Computed values

At the r²SCAN level, Y3RhPt2In2Ge (space group Amm2) shows a mean interband ε″ (800–2500 nm) of 25.
According to r²SCAN, YNi2P2 (space group P4/nmm) has a mean interband ε″ (800–2500 nm) of 32.
According to r²SCAN, ScSn (space group Cmcm) has a mean interband ε″ (800–2500 nm) of 20.
According to r²SCAN, La₂RuP (space group Amm2) has a mean interband ε″ (800–2500 nm) of 34.
According to r²SCAN, ZrGeSb (space group P4/nmm) has a mean interband ε″ (800–2500 nm) of 14.
At the r²SCAN+rVV10 level, Ru₂Te₃Se (space group Pm) shows a mean interband ε″ (800–2500 nm) of 17.
At the r²SCAN level, MgPd₄Zn (space group C2/m) shows a mean interband ε″ (800–2500 nm) of 17.
According to r²SCAN, HfGa₂Al₃ (space group P4̄m2) has a mean interband ε″ (800–2500 nm) of 32.
At the r²SCAN+rVV10 level, Sn₂TaNbTe₄ (space group P6̄m2) shows a mean interband ε″ (800–2500 nm) of 17.
At the r²SCAN level, LaNi₂P₄ (space group I4/mmm) shows a mean interband ε″ (800–2500 nm) of 19.
At the r²SCAN level, SrMgAl₂Sn (space group Imm2) shows a mean interband ε″ (800–2500 nm) of 20.
At the r²SCAN level, TaNb₂VN (space group P4/mmm) shows a mean interband ε″ (800–2500 nm) of 44.